Task: estimate the optB88-vdW//rev-vdW-DF2 result for the reaction RuCp2* + H* → Ru(Cp)* + CpH* on Ru(10-11) (remark: the same calculation in rev-vdW-DF2 missed its lab check; the path may rise further; a lower path, on which other bonds change too, may exist; only an estimate, as no saddle converged).
Answer: reaction barrier referenced to the separately adsorbed reactants 1.59 eV

Task: estimate the RPBE//rev-vdW-DF2 result for the reaction dmap* + CH3OH* → Hdmap* + CH3O* on Ni(111) (Hdmap: 1-dimethylamino-2-propanol, dmap: 1-dimethylamino-2-propoxide).
Answer: reaction barrier referenced to the separately adsorbed reactants 0.54 eV

Q: What does r2SCAN+rVV10//rev-vdW-DF2 give for the reaction Mo(C6H6)2* + O* → Mo(cyclo[CCHCHCHCHCH])(C6H6)* + OH* on Mo(110) precovered with 4.6 O per nm² (lateral cell area: 1.75 nm²) (remark: the same calculation in rev-vdW-DF2 missed its lab check on clean surfaces' barriers)?
A: The reaction barrier referenced to the separately adsorbed reactants is 1.63 eV.

Q: What does optB88-vdW//rev-vdW-DF2 give for the reaction H2* + F* → HF* + H* on Mo/Si-terminated tetragonal MoSi2(110) (remark: the same calculation in rev-vdW-DF2 missed its lab check)?
A: The reaction barrier referenced to the separately adsorbed reactants is 1.15 eV.

Task: estimate the optB88-vdW//rev-vdW-DF2 result for the reaction Cu(hfac)2* + O* → Cu(CF3C(O)CC(CF3)O)(hfac)* + OH* on Cu(111) (hfac: hexafluoroacetylacetonate) (remark: the same calculation in rev-vdW-DF2 missed its lab check).
Answer: reaction barrier referenced to the separately adsorbed reactants 0.82 eV

Q: What does optB88-vdW//rev-vdW-DF2 give for the conversion of adsorbed RhCl(CO)2 and adsorbed zinc into adsorbed Rh(CO)2 and adsorbed ZnCl on Rh(111) (remark: the same calculation in rev-vdW-DF2 missed its lab check; close to its periodic image, so may depend on the cell's size; a lower path, on which other bonds change too, may exist)?
A: The reaction barrier referenced to the separately adsorbed reactants is 0.41 eV.

Q: What does r2SCAN+rVV10//rev-vdW-DF2 give for the reaction Ni(tmeda)(CH3)Cl* + H* → Ni(tmeda)Cl* + CH4* on Al/Ni-terminated NiAl(110) (tmeda: tetramethylethylenediamine) (remark: the same calculation in rev-vdW-DF2 missed its lab check; a bond is so stretched that an adsorbate may be little more than its pieces; a lower minimum lies just before the saddle)?
A: The reaction barrier referenced to the separately adsorbed reactants is 0.11 eV.

Q: What does rev-vdW-DF2 give for the elementary step SiN(CH3)2* + H* → HN(CH3)2* + Si* on CoSi2(111) with Si termination (remark: this method missed its lab check)?
A: The reaction barrier referenced to the separately adsorbed reactants is 1.05 eV.

Task: estimate the RPBE//rev-vdW-DF2 result for the conversion of adsorbed CH3CH(CH2)NC(CH3)NCH(CH3)CH3 and adsorbed oxygen into adsorbed CH3CH(CH)NC(CH3)NCH(CH3)CH3 and adsorbed OH on Co(0001).
Answer: reaction barrier referenced to the separately adsorbed reactants 1.23 eV

Q: What does optB88-vdW//rev-vdW-DF2 give for the IrSi(011) surface step from IrCl(CO)3* + SiCl3* to Ir(CO)3* + SiCl4* (terminating layer Si, crystal axes b < a < c) (remark: the same calculation in rev-vdW-DF2 missed its lab check; the surface itself rearranges; only an estimate, as no saddle converged)?
A: The reaction barrier referenced to the separately adsorbed reactants is 1.73 eV.

Q: What does rev-vdW-DF2 give for the surface reaction TiCl4* + AlH2* → AlH2Cl* + TiCl3* on the Al-terminated γ-TiAl(110) surface (remark: this method missed its lab check)?
A: The reaction barrier referenced to the separately adsorbed reactants is 0.39 eV.

Task: estimate the RPBE//rev-vdW-DF2 result for the reaction NbH3Cp2* + H* → NbH3(Cp)* + CpH* on Si-terminated NbSi2(10-12) (remark: the saddle is only one stage's, and another may be higher; the barrier may be far too high, as the path may not begin at the reactant's lowest pose; DFT didn't follow the whole path).
Answer: reaction barrier referenced to the separately adsorbed reactants 1.97 eV

Task: estimate the optB88-vdW//rev-vdW-DF2 result for the reaction Ir(Me-amd)(CO)2* + O* → Ir(CO)2* + CH3NC(CH3)(O)NCH3* on Ir(111) (Me-amd: N,N'-dimethylacetamidinate) (remark: the same calculation in rev-vdW-DF2 missed its lab check; only an estimate, as no saddle converged; further bonds break past the saddle).
Answer: reaction barrier referenced to the separately adsorbed reactants 1.42 eV

Task: estimate the r2SCAN+rVV10//rev-vdW-DF2 result for the reaction Ti(N(CH3)2)2Cl* + Al(CH3)3Cl* → Ti(N(CH3)2)2(CH3)Cl* + Al(CH3)2Cl* on Al-terminated Al3Ti(110) (remark: the same calculation in rev-vdW-DF2 missed its lab check; may include the slab's own magnetism).
Answer: reaction barrier referenced to the separately adsorbed reactants 1.24 eV

Q: What does rev-vdW-DF2 give for the elementary step Al(CH3)3* + ScI3* → Al(CH3)3I* + ScI2* on Al/Sc-terminated Al3Sc(111) (remark: this method missed its lab check; the saddle is only one stage's, and another may be higher; DFT didn't follow the whole path; the top lies below the separated reactants or products)?
A: The reaction barrier referenced to the separately adsorbed reactants is 0.76 eV.

Q: What does RPBE//rev-vdW-DF2 give for the conversion of Al(N(CH3)2)* + H* to Al* + HN(CH3)2* over CoAl(110) (Al/Co-terminated) (remark: the saddle is only one stage's, and another may be higher; DFT didn't follow the whole path)?
A: The reaction barrier referenced to the separately adsorbed reactants is 1.77 eV.